Computed values

When a Ga atom (bonded to 4 O; 3.33 Å from the defect) at an O vacancy (charge 0; the missing O was bonded to 2 In, 1 Ga and 1 Zn; nearest metals Zn at 1.8 Å, Ga at 1.9 Å, In at 2.6 Å, In at 2.6 Å and Ga at 3.3 Å) in amorphous InGaZnO4 of low density (4.75 g/cm³) is calculated with r²SCAN (remark: not checked against measurements; a learned potential made the glass; with the core hole its sign may differ), the Ga 1s XPS binding energy shift (initial-state approximation) referenced to the mean of all Ga sites in the defect-free film is -0.21 eV and the initial-state Ga 1s core-level binding energy shift relative to the same atom in the defect-free structure is 0.03 eV.